Calculated properties

| Crystal | Symmetry | Case | Method | Result |
|---|---|---|---|---|
| Sr-Au compound Sr2Au | I4/mcm, No. 140 | Cu_Au, 1 of 8 replaced | LDA | density of states within about 0.4 eV of the Fermi level 0.777 states/eV per atom |
| Ca2Ni2Zn | Immm | - | HSE06 | density of states within about 0.4 eV of the Fermi level 0.362 states/eV per atom |
| Ba-Ag-Al-Sn compound Ba2Ag3Al4Sn | P-4m2, No. 115 | neutral V_Al (site 1 of 3), 30 atoms per supercell | HSE06 | density of states within about 0.4 eV of the Fermi level 0.452 states/eV per atom |
| Cr-Al compound CrAl8 | I4/mmm, No. 139 | - | LDA | density of states within about 0.4 eV of the Fermi level 0.540 states/eV per atom; spin polarisation near the Fermi level -2.57 %; largest spin moment on one atom 2.284 μB |
| Co4TaNbTi2Si4 | Pmm2, No. 25 | - | HISS | density of states within about 0.4 eV of the Fermi level 0.423 states/eV per atom |
| MnAu4Al2 | I4/mmm | neutral Mn vacancy, 28-atom cell | N12 | density of states within about 0.4 eV of the Fermi level 0.475 states/eV per atom; spin polarisation near the Fermi level -5.24 %; largest spin moment on one atom 3.331 μB |
| W-Pt-Cu compound WPt6Cu | P4/mmm, No. 123 | Ni_Cu, 1 of 4 replaced | r2SCAN+rVV10 | density of states within about 0.4 eV of the Fermi level 0.644 states/eV per atom; spin polarisation near the Fermi level -6.56 %; net spin moment of the cell 1.989 μB; largest spin moment on one atom 1.167 μB |
| CaZn4Si3 | P4/mmm | neutral Si vacancy (8-fold site), 32-atom cell | r2SCAN | density of states within about 0.4 eV of the Fermi level 0.202 states/eV per atom |
| PdCu4Sb | F-43m | neutral Sb-on-Pd antisite, 24-atom cell | PBEsol | density of states within about 0.4 eV of the Fermi level 0.316 states/eV per atom |
| CaAuAl4Ge2 | R-3m | Pb substituting for Al (next to 1 Au and 3 Ge), 1 in 16 | rev-vdW-DF2 | density of states within about 0.4 eV of the Fermi level 0.200 states/eV per atom |
| Nb2Ru2CN | Imma | - | r2SCAN+SOC | density of states within about 0.4 eV of the Fermi level 0.608 states/eV per atom |
| Au3InSbBi | P2_1/m, No. 11 | neutral V_Bi, 24 atoms per supercell | vdW-DF-cx | density of states within about 0.4 eV of the Fermi level 0.411 states/eV per atom |
| full-Heusler SnNi2Hf | Fm-3m, No. 225 | - | PBEsol | density of states within about 0.4 eV of the Fermi level 0.521 states/eV per atom |
| strontium molybdenum carbide SrMo8C9 | R3m, No. 160 | dopants on mutually distant sites | HSE12 | density of states within about 0.4 eV of the Fermi level 0.314 states/eV per atom |
| Ca-Zn-Al-Sn compound Ca3ZnAl3Sn2 | P31m, No. 157 | Sb_Sn, 1 of 12 replaced | HSE06 | density of states within about 0.4 eV of the Fermi level 0.287 states/eV per atom |
| Mg-Ag-Zn-Ga compound MgAg3ZnGa | P2_1/m, No. 11 | neutral Ag_Zn, 36 atoms per supercell | HSE06 | density of states within about 0.4 eV of the Fermi level 0.224 states/eV per atom |